First-principles data

[PBEsol] CaZn3O4 (R-3m): bulk modulus = 163 GPa
[r²SCAN] InCu4Sn (F-43m): bulk modulus = 111 GPa
[PBEsol] B11 TiAu (P4/nmm): bulk modulus = 162 GPa
[PBEsol] LaNi2Ge (R-3m): bulk modulus = 102 GPa
[PBEsol] Zr6AlC (R-3): bulk modulus = 105 GPa
[LDA] ordered PbGe0.5Sn0.5 (R-3m): bulk modulus = 42 GPa
[HSE06] Ni2AlSi (Fm-3m): bulk modulus = 199 GPa
[PBEsol] LiVOsGe (F-43m): bulk modulus = 198 GPa